When (10-10) cleavage of SiO2 [P3_121, trigonal] (α-quartz structure, cleaved between atomic planes 0.61 Å apart, Si-terminated on one side and O-terminated on the other) is calculated with r2SCAN meta-GGA, the traction (at a rigid opening of 1.05 Å) is 50.6 GPa, the traction (at a rigid opening of 1.4 Å) is 15.7 GPa, the traction (at a rigid opening of 1.9 Å) is 1.82 GPa, the traction (at a rigid opening of 2.6 Å) is 0.63 GPa and the traction (at a rigid opening of 3.6 Å) is 0.12 GPa.
We ran r2SCAN meta-GGA on (100) cleavage with Si replacing N atoms at the fracture plane in TiN [Fm-3m, cubic] (2.79 Si/nm² (1 per 4 in-plane primitive cells), charge-neutral cell, cleaved between planes 2.12 Å apart, Ti and N in the outermost layer of both faces) and found that its traction (at a rigid opening of 0.25 Å) is 24.2 GPa, its traction (at a rigid opening of 0.38 Å) is 26.3 GPa, its traction (at a rigid opening of 0.45 Å) is 26.0 GPa, its traction (at a rigid opening of 0.65 Å) is 22.0 GPa, its traction (at a rigid opening of 0.9 Å) is 15.5 GPa and its traction (at a rigid opening of 1.4 Å) is 6.84 GPa.
When (110) cleavage of V [Im-3m, cubic] (bulk interplanar distance at the cut d = 2.11 Å) is calculated with r2SCAN meta-GGA (remark: r2SCAN probably overstates the clean faces' magnetism), the traction (at a rigid opening of 0.15 Å) is 10.3 GPa, the traction (at a rigid opening of 0.3 Å) is 19.8 GPa, the traction (at a rigid opening of 0.45 Å) is 26.2 GPa, the traction (at a rigid opening of 0.6 Å) is 29.6 GPa, the traction (at a rigid opening of 0.8 Å) is 30.9 GPa and the traction (at a rigid opening of 1.05 Å) is 27.7 GPa.
We ran r2SCAN meta-GGA on (01-12) cleavage through a layer of interstitial H in LiTaO3 [R3c, rhombohedral] (LiNbO3 structure type, H coverage 7.12 nm⁻² (2 per primitive cell of the plane), neutral supercell, cut at a 1.03 Å interplanar gap, Li and O terminations) and found that its traction (at a rigid opening of 0.25 Å) is 14.4 GPa, its traction (at a rigid opening of 0.45 Å) is 17.2 GPa, its traction (at a rigid opening of 0.65 Å) is 16.4 GPa, its traction (at a rigid opening of 0.9 Å) is 13.7 GPa, its traction (at a rigid opening of 1.4 Å) is 7.93 GPa and its traction (at a rigid opening of 2.2 Å) is 2.76 GPa.